formula  space group  functional  result
orthorhombic strontium tin germanide Sr₃Sn₂Ge₂  Immm  r2SCAN  Sr 4d partial density of states at the Fermi level per eV per Sr atom 0.37; Sn 5s partial density of states at the Fermi level per eV per Sn atom 0.038; Sn 5p partial density of states at the Fermi level per eV per Sn atom 0.31; Ge 4s partial density of states at the Fermi level per eV per Ge atom 0.096; Ge 4p partial density of states at the Fermi level per eV per Ge atom 0.39
trigonal magnesium zinc oxide MgZn₂O₃  P3̄m1  r2SCAN  Zn quadrupolar coupling constant C_Q (absolute value) 0.674 MHz; highest Zn NQR frequency 0.202 MHz
monoclinic cesium mercury niobium chloride Cs₂HgNbCl₆  C2/m  r2SCAN+rVV10  ⟨q_Bader⟩(Cs) 0.89 e; ⟨q_Bader⟩(Hg) 0.02 e; ⟨q_Bader⟩(Nb) 2.20 e; ⟨q_Bader⟩(Cl) -0.67 e
hexagonal manganese aluminum silicide MnAl₆Si₂  P6̄2m  r2SCAN  max. atomic-sphere spin moment m_s 1.72 Bohr magnetons
rhombohedral potassium yttrium scandium oxide K₄Y₃ScO₈  R3̄m  r2SCAN+SOC  spin-orbit-induced spin splitting in the valence band 0.00 meV; k-linear spin-splitting coefficient of the valence band 0.00 eV Å; conduction band spin-splitting energy 0.00 meV; spin-splitting coefficient α for conduction electrons 0.00 eV Å
orthorhombic lanthanum yttrium aluminum germanide LaYAlGe  Amm2  r2SCAN  mean La Bader volume 25.9 Å^3; mean Y Bader volume 19.1 Å^3; mean Al Bader volume 24.6 Å^3; mean Ge Bader volume 34.5 Å^3
Ca2RhAgC  P4/mmm  r2SCAN  bare conduction-electron plasma energy E_p 4.55 eV; unscreened plasma energy (minimum over polarisation directions) 2.39 eV; lowest volume plasmon energy E_p 5.74 eV; Q_LSP (−ε′/ε″) at 633 nm 0.02; solar absorptivity of the opaque material 45 %; VLT (10 nm film) 37 %
AgUSe3  R-3  r2SCAN+rVV10  magnitude of m_s(U) with SOC 1.25 Bohr magnetons
monoclinic intermetallic Mg₂Pt₂Al  C2/c  r2SCAN  V/N 17.6 Å^3/atom
Ta4V2C3As3  C2/c  r2SCAN  max. atomic-sphere spin moment m_s 0.64 Bohr magnetons
rhombohedral intermetallic YPd₃Al₉  R32  r2SCAN  CIELAB lightness L* 76; CIELAB red-green coordinate a* 1; b* -4; CIELAB chroma 4
tetragonal intermetallic Y₃Au₂In  P4/mmm  r2SCAN  plasma frequency ω_p 4.29 eV; r.m.s. Fermi speed 5.42 ×10⁵ m/s; figure of merit ρ_0λ 15.3 ×10⁻¹⁶ Ω m²; smallest principal plasma frequency 4.03 eV; largest principal plasma frequency 4.42 eV; ρ_0λ along the best axis 14.6 ×10⁻¹⁶ Ω m²